We ran r2SCAN on Rh2IrAl3 (space group P4/mmm, No. 123) and found that its imaginary part of the dielectric constant due to interband transitions at 0.5 eV is 21, its imaginary part of the dielectric constant due to interband transitions at 0.75 eV is 23, its imaginary part of the dielectric constant due to interband transitions at 1 eV is 23, its imaginary part of the dielectric constant due to interband transitions at 1.25 eV is 21, its imaginary part of the dielectric constant due to interband transitions at 1.5 eV is 18 and its imaginary part of the dielectric constant due to interband transitions at 2 eV is 14.

When Pd2Pt8Ga (space group C2/m, No. 12) is calculated with r2SCAN, the plasma frequency ω_p is 3.59 eV, the rms band velocity at the Fermi level is 2.70 ×10⁵ m/s, the resistivity–mean free path product (ρλ) is 11.9 ×10⁻¹⁶ Ω m², the minimum unscreened plasma frequency is 3.28 eV, the ħω_p (max) is 3.78 eV and the product of resistivity and electron mean free path along the most favourable axis is 10.6 ×10⁻¹⁶ Ω m².

When LiGaHfBr6 (space group P-31c) is calculated with r2SCAN+rVV10, the η of the EFG at Hf is 0.00, the absolute value of the nuclear quadrupole coupling constant of hafnium is 30.6 MHz, the maximum hafnium nuclear quadrupole resonance (NQR) frequency is 6.56 MHz, the Br-site V_zz is 15.3 ×10²¹ V/m², the η of the EFG at Br is 0.53 and the absolute value of the nuclear quadrupole coupling constant of bromine is 114 MHz.

We ran r2SCAN+rVV10 on SnSbSe4 (space group C2/m, No. 12) and found that its per-atom electron population of the occupied Sn(5s) states is 1.3, its centroid of the occupied Sn 5s PDOS (E_F = 0) is -8.09 eV, its per-atom electron population of the occupied Sn(5p) states is 2.1, its per-atom electron population of the occupied Sb(5s) states is 1.7, its centroid of the occupied Sb 5s PDOS (E_F = 0) is -9.28 eV and its per-atom electron population of the occupied Sb(5p) states is 2.5.

We ran r2SCAN+U+rVV10 on CsLiCoI4 (space group P21/m, No. 11) and found that its energy above the hull (EAH) is 23 meV atom⁻¹, its calculated density is 4.39 g/cm^3 and its E_form (SOC) is -1.006 eV atom⁻¹.

We ran r2SCAN+rVV10 on C4H2OS4 (space group P21/c) and found that its average Bader volume of C is 9.0 Å³, its average Bader volume of H is 5.3 Å³, its average Bader volume of O is 17.5 Å³ and its average Bader volume of S is 23.8 Å³.

We ran r2SCAN on Nb2BP (space group P63/mmc, No. 194) and found that its absolute value of the nuclear quadrupole coupling constant of boron is 0.121 MHz, its maximum boron nuclear quadrupole resonance (NQR) frequency is 0.060 MHz, its P-site V_zz is -1.26 ×10²¹ V/m² and its η of the EFG at P is 0.00.

We ran r2SCAN + SOC on Rb2OsO2Br4 (space group I4/mmm, No. 139) and found that its valence-band spin splitting is 0.00 meV, its linear-in-k valence-band spin-splitting parameter is 0.00 eV Å, its conduction-band spin splitting is 0.00 meV and its CB spin-splitting coefficient α is 0.00 eV Å.

We ran HSE06 on Sr2CuGe2O7 (space group P-421m, No. 113) and found that its largest sphere-integrated Cu moment magnitude is 0.77 Bohr magnetons.

In experiments on K2ZrF6 (Cmcm), the density is 3.58 g/cm³ (orthorhombic). We ran r2SCAN on K2ZrF6 (space group Cmcm) and found that its calculated density is 3.64 g/cm^3.

We ran r2SCAN on VRu2Zn (space group Cmcm) and found that its unscreened plasma energy of the conduction electrons is 3.60 eV, its minimum unscreened ħω_p over polarizations is 3.19 eV, its ħω of the lowest plasmon is 14.64 eV, its solar absorptance of an opaque sample is 37 %, its fraction of daylight transmitted by a 10-nm-thick film is 8 % and its hyperbolic bandwidth is 0.00 eV.

When YAu2Al3 (space group P6/mmm) is calculated with r2SCAN, the λ_dip (reflectance) is 550 nm and the minimum reflectance of the dip is 57 %.